a free-standing (110) film of 6 cation layers cut from tetragonal (P42/nmc) Hf0.5Zr0.5O2, indexed on a 3.6 × 3.6 × 5.2 Å cell, Hf and Zr in alternate planes, with 1 × (O replaced by 2 Cl) on each face per 26 Å² cell; PBEsol on r2SCAN+rVV10 geometries (remark: not checked against measurements; the film left that phase as it relaxed, and what it became depends on the search); area-normalized excess energy ΔE/2A (average of both faces, relative to the crystal and free HCl and H₂O at 0 K) 0.814 J m-2; energy above the monoclinic bulk (space group P21/c), with HCl and H₂O referenced to the free molecules at 0 K 328.7 meV per cation; reaction energy relative to the bare film per O replaced by 2 Cl, consuming HCl and releasing H₂O (negative if favorable) -1.717 eV; abs(E_vac(top face) − E_vac(bottom face)) 0.00 eV
freestanding HfO₂ membrane with (001) faces and 6 cation layers, derived from the polar oIII polymorph (Pca2_1), polar c axis, in-plane lattice parameters relaxed, as-cut surface areas, clean surfaces, faces labeled by the as-cut polarization; HSE06 on r2SCAN+rVV10 geometries (remark: not checked against measurements; the film left that phase as it relaxed, and what it became depends on the search); slab energy in excess of the bulk crystal divided by the total area of both surfaces 1.141 J m-2; ΔE vs. bulk monoclinic (P21/c) 383.4 meV per cation; ΔE_vac (P+ surface minus P− surface) 0.00 eV
unsupported (111) nanosheet of 5 cation layers taken from the cubic P4̄3m polymorph of ZrO₂, NH groups replacing surface oxygen one for one, 2 per 45 Å² on each face; r2SCAN on r2SCAN+rVV10 geometries (remark: not checked against measurements; the film left that phase as it relaxed, and what it became depends on the search); area-normalized excess energy ΔE/2A (average of both faces, relative to the crystal and free NH₃ and H₂O at 0 K) 1.861 J m-2; energy above the monoclinic bulk (space group P21/c), with NH₃ and H₂O referenced to the free molecules at 0 K 636.3 meV per cation